Task: estimate the HSE06 result for CdTaN2 (P4/mmm) (remark: doubtful: it includes the strain energy of another functional's geometry).
Answer: formation energy 0.0 eV per atom

Task: estimate the rSCAN result for Ba2PCl (R-3m).
Answer: formation energy -1.9 eV per atom

Task: estimate the r2SCAN result for Ir6Hf3In2Mg (Immm).
Answer: formation energy -0.8 eV per atom

Q: What does MS2 give for AgGaSe2O8 (C2/m) (remark: doubtful: it includes the strain energy of another functional's geometry)?
A: The formation energy is -0.9 eV per atom.

Q: What does r2SCAN give for RhNiMg2 (P4/mmm)?
A: The formation energy is -0.3 eV per atom.

Q: What does HSE06 give for Al2C (P63/mmc) (remark: doubtful: it includes the strain energy of another functional's geometry)?
A: The formation energy is -0.1 eV per atom.

Task: estimate the HSE06 result for ZnAg2SiS2Te2 (Fmm2).
Answer: formation energy -0.4 eV per atom

Q: What does optPBE-vdW give for Sn8AuCu (C222)?
A: The formation energy is 0.0 eV per atom.

Q: What does r2SCAN give for AlCuNiTi (F-43m)?
A: The formation energy is -0.5 eV per atom.

Task: estimate the PET-MAD-S 1.6 (machine-learned potential) result for CdZn2Ge3As6 (C2).
Answer: formation energy -0.2 eV per atom

Q: What does PBEsol give for Na4ZnAs2 (R-3m)?
A: The formation energy is -0.4 eV per atom.

Q: What does PBEsol give for CdTiSeO6 (P312)?
A: The formation energy is -1.6 eV per atom.